DFT results

## Pd3Cu2In in P-6m2, No. 187
DFT (PBEsol) results
remark: without LO-TO splitting
maximum zone-center phonon frequency (no LO-TO splitting): 237 cm^-1

## CoC2N2S2 in C2/m, No. 12, at p = 0.5 GPa
r²SCAN+rVV10 results
remark: without LO-TO splitting
maximum zone-center phonon frequency (no LO-TO splitting): 2175 cm^-1

## RbLiCdS2 in P3m1, No. 156
DFT (PBEsol) results
ΔEf: -1.06 eV atom⁻¹

## VIrRh in P63/mmc, No. 194
DFT (PBEsol) results
B0: 301 GPa